| Crystal | System | Functional | Remark | Result |
|---|---|---|---|---|
| underdense amorphous InGaZnO4 of density 5.24 g/cm³ | O atom (bonded to 3 In; 3.49 Å from the defect) at interstitial H (charge -1; as H on metal; nearest metals Ga at 1.6 Å, Ga at 2.5 Å, In at 2.7 Å, Ga at 3.2 Å and Ga at 3.8 Å) | r2SCAN | such values missed their lab check; a learned potential made the glass; usually not the lowest form at this charge | NQCC C_Q for ¹⁷O 5.73 MHz; asymmetry parameter η of the electric field gradient tensor 0.39 |
| a-In–Ga–Zn–O with cation ratio In:Ga:Zn = 2:2:1 | O atom (bonded to 2 In and 1 Zn at 2.02 to 2.11 Å), defect-free quenched configuration #4 | LAK on r2SCAN geometries | such values missed their lab check; a learned potential made the glass | NQCC C_Q for ¹⁷O 4.66 MHz |
| a-In–Ga–Zn–O with cation ratio In:Ga:Zn = 3:2:1 | O atom (neighbours Ga at 1.84 Å (which has 4 O), Zn at 1.96 Å (4 O), In at 2.04 Å (4 O); 2.72 Å from the defect) at an O vacancy (charge +2; the missing O was bonded to 2 In and 1 Zn; nearest metals In at 2.3 Å, In at 2.6 Å, Zn at 2.8 Å, Ga at 2.9 Å and Ga at 3.4 Å) | r2SCAN | such values missed their lab check; a learned potential made the glass | NQCC C_Q for ¹⁷O 4.27 MHz; asymmetry parameter η of the electric field gradient tensor 0.57 |
| a-In–Ga–Zn–O with cation ratio In:Ga:Zn = 4:2:3 | O atom (bonded to 3 In and 1 Zn; 3.36 Å from the defect) at interstitial H (charge +1; as a hydroxyl; nearest metals In at 2.6 Å, In at 2.6 Å, In at 2.7 Å, Ga at 2.8 Å and In at 3.0 Å) | HSE06 on r2SCAN geometries | such values missed their lab check; a learned potential made the glass | NQCC C_Q for ¹⁷O -2.63 MHz |
| a-In–Ga–Zn–O with cation ratio In:Ga:Zn = 4:1:1 | O atom (bonded to 3 In at 2.04 to 2.11 Å), defect-free quenched configuration #4 | HSE06 on r2SCAN geometries | such values missed their lab check; a learned potential made the glass | NQCC C_Q for ¹⁷O 6.36 MHz |
| a-In–Ga–Zn–O with cation ratio In:Ga:Zn = 1:3:6 | O atom (bonded to 1 Ga and 3 Zn; 3.23 Å from the defect) at an O vacancy (charge 0; the missing O was bonded to 1 Ga and 3 Zn; nearest metals Ga at 1.6 Å, Zn at 1.6 Å, Zn at 1.9 Å, Zn at 2.5 Å and Zn at 3.3 Å) | HSE06 on r2SCAN geometries | such values missed their lab check; a learned potential made the glass; the sign means little, as η is near 1 | NQCC C_Q for ¹⁷O 3.45 MHz |
| a-In–Ga–Zn–O with cation ratio In:Ga:Zn = 3:1:1 | O atom (neighbours Ga at 1.82 Å (which has 4 O), Zn at 1.94 Å (4 O), In at 2.13 Å (5 O); 2.5 Å from the defect) at interstitial H (charge -1; as H on metal; nearest metals Zn at 1.7 Å, In at 1.9 Å, Zn at 2.5 Å, Ga at 3.0 Å and In at 3.1 Å) | HSE06 on r2SCAN geometries | such values missed their lab check; a learned potential made the glass; usually not the lowest form at this charge | NQCC C_Q for ¹⁷O 5.06 MHz; asymmetry parameter η of the electric field gradient tensor 0.16 |